Zr3VCN3 in P4/mmm | PBEsol+DMFT (remark: not the ground state) | largest lasting moment of a d shell in the paramagnet: 2.084 μB | largest instantaneous moment of a d shell: 2.514 μB
tetragonal PdTa in P4/nmm, #129 | PBEsol+DMFT | largest lasting moment of a d shell in the paramagnet: 0.000 μB | largest instantaneous moment of a d shell: 0.820 μB | mass enhancement of the quasiparticles: 1.008
orthorhombic CoIrLa in Imma, #74 | PBEsol+DMFT | largest lasting moment of a d shell in the paramagnet: 0.505 μB | largest instantaneous moment of a d shell: 1.550 μB | mass enhancement of the quasiparticles: 1.602
orthorhombic Nb$_3$W in Immm, #71 | PBEsol+DMFT | largest lasting moment of a d shell in the paramagnet: 0.096 μB | largest instantaneous moment of a d shell: 1.729 μB | mass enhancement of the quasiparticles: 1.087
monoclinic MnO$_4$Zr in P2$_1$/c, #14, P = 1.5 GPa | PBEsol+DMFT | largest lasting moment of a d shell in the paramagnet: 2.967 μB | largest instantaneous moment of a d shell: 3.166 μB
FeCo4Sn5 in P4/mmm, on the lattice of FeCo4Ga5 | PBEsol+DMFT | largest lasting moment of a d shell in the paramagnet: 0.224 μB | largest instantaneous moment of a d shell: 1.572 μB | mass enhancement of the quasiparticles: 1.356
orthorhombic Pd$_3$Pt$_3$ScY$_5$ in Imm2, #44 | PBEsol+DMFT | largest lasting moment of a d shell in the paramagnet: 0.007 μB | largest instantaneous moment of a d shell: 0.735 μB | mass enhancement of the quasiparticles: 1.004
CGaMo$_2$ MAX phase, uniaxial strain ∥ [0001]: -1.6% | PBEsol+DMFT | largest lasting moment of a d shell in the paramagnet: 0.074 μB | largest instantaneous moment of a d shell: 1.745 μB | mass enhancement of the quasiparticles: 1.097
Cu4As6N12O in I-43m, on the lattice of Cu4P6N12O | PBEsol+DMFT | largest lasting moment of a d shell in the paramagnet: 0.863 μB | largest instantaneous moment of a d shell: 0.951 μB
orthorhombic CrCsS$_2$ in Immm, #71 | PBEsol+DMFT | largest lasting moment of a d shell in the paramagnet: 2.312 μB | largest instantaneous moment of a d shell: 2.895 μB
tetragonal FeGa$_2$MnNi$_4$ in P4/mmm, #123 | PBEsol+DMFT | largest lasting moment of a d shell in the paramagnet: 3.507 μB | largest instantaneous moment of a d shell: 3.665 μB
hexagonal Co$_2$Nb in P6$_3$/mmc, #194, under biaxial strain of -0.8% in the (0001) plane | PBEsol+DMFT | largest lasting moment of a d shell in the paramagnet: 0.277 μB | largest instantaneous moment of a d shell: 1.750 μB | mass enhancement of the quasiparticles: 1.403